Computed values

Al2 Co3 Ir1 Mn2 (P-4m2, #115) was studied in r2SCAN, where its volume scaling exponent of the magnetic moment equals 0.78 and its bulk modulus equals 200 GPa.
Co2PdTa4S12 (C2/m) was studied in r2SCAN+rVV10, where its Co–S nearest-neighbor distance equals 2.25 Å, its Pd–S nearest-neighbor distance equals 2.33 Å and its Ta–S nearest-neighbor distance equals 2.39 Å.
Cs2 O7 Pb2 Si2 (P-3m1, #164) was studied in r2SCAN, where its EFG tensor eigenvalue V<sub>zz</sub> for Cs equals 4.50 ×10²¹ V/m², its quadrupole asymmetry parameter for cesium equals 0.00, its size of the Cs NMR quadrupolar coupling C<sub>Q</sub> equals 0.373 MHz, its highest NQR transition frequency for Cs equals 0.080 MHz, its EFG tensor eigenvalue V<sub>zz</sub> for Pb equals -30.1 ×10²¹ V/m² and its quadrupole asymmetry parameter for lead equals 0.00.
Within r2SCAN, Ba3 O9 W1 Y2 (Immm, #71) is found to have an effective mass of electrons of 1.60 m0.